Calculated properties

r²SCAN run on Li5PS4Cl2 (Amm2) finished: hole mass (harmonic mean over directions) = 1.470 m_e
PBEsol run on ordered Sn₀.₂Si₀.₈C (P3m1, #156), uniaxially strained by +4.5% along [11-20] finished: hole mass (harmonic mean over directions) = 0.588 m_e, energy relative to the unstrained cell = 25.49 meV/atom, uniaxial stress, positive in tension = 15.47 GPa